Calculated properties

ordered PtS1.75Te0.25 (R3m)
functional: PET-MAD-S 1.6 (machine-learned potential)
lowest optical phonon at the zone centre (negative if imaginary): 84.39 cm⁻¹

Ba2MoCuN (P4/mmm)
functional: DFT-PBEsol
volume: 25 Å³/atom

Sr4Au2N (I4/mmm)
functional: DFT-r2SCAN
lattice constant a: 5.107 Å
lattice constant c: 15.82 Å
density: 6.103 g/cm³
mean distance to the nearest neighbour: 2.751 Å

Co2Fe3 (C2/m)
functional: DFT-r2SCAN
longitudinal speed of sound in a polycrystal: 6.403 km/s
transverse speed of sound in a polycrystal: 3.614 km/s
elastic Debye temperature: 531.5 K